Na21Ba5B24 (P4/mmm), wavelength: 800, thickness: 10; r2SCAN, from the optical spectrum; free-carrier plasma frequency ωp: 3.65 eV
rhombohedral Rh4Hf3 (#148); r2SCAN, from the optical spectrum; free-carrier plasma frequency ωp: 2.66 eV
tetragonal Pt2BaP2 (#139), wavelength: 633, thickness: 10; PBEsol, from the optical spectrum; free-carrier plasma frequency ωp: 4.93 eV
tetragonal In4MgLi (#123), wavelength: 300, thickness: 10; PBE, from the optical spectrum; free-carrier plasma frequency ωp: 7.53 eV
cubic AuMgGe (#216); r2SCAN, from the optical spectrum; free-carrier plasma frequency ωp: 6.53 eV
orthorhombic ZnPdY (#62); r2SCAN, from the optical spectrum; free-carrier plasma frequency ωp: 4.10 eV
rhombohedral Al3Pd4Si (#146); r2SCAN, from the optical spectrum; free-carrier plasma frequency ωp: 4.55 eV
KSrBi2O6 (I-42m); r2SCAN, from the optical spectrum; free-carrier plasma frequency ωp: 3.55 eV
tetragonal CuCa2N2 (#139); r2SCAN, from the optical spectrum; free-carrier plasma frequency ωp: 1.91 eV
tetragonal CdHg2Se (#123); r2SCAN+rVV10, from the optical spectrum; free-carrier plasma frequency ωp: 4.98 eV
hexagonal PbCa2 (#194); r2SCAN+rVV10, from the optical spectrum; free-carrier plasma frequency ωp: 1.53 eV
cubic CdTh3C (#221); r2SCAN, from the optical spectrum; free-carrier plasma frequency ωp: 4.38 eV
monoclinic Hf2Sc3Se6 (#12); r2SCAN+rVV10, from the optical spectrum; free-carrier plasma frequency ωp: 3.24 eV
monoclinic Lu3C4I2 (#12); r2SCAN+rVV10, from the optical spectrum; free-carrier plasma frequency ωp: 2.99 eV
tetragonal Pt2CaO4 (#131); r2SCAN, from the optical spectrum; free-carrier plasma frequency ωp: 2.99 eV
LiCaCd (Imma), wavelength: 633, thickness: 10; PBEsol, from the optical spectrum; free-carrier plasma frequency ωp: 5.19 eV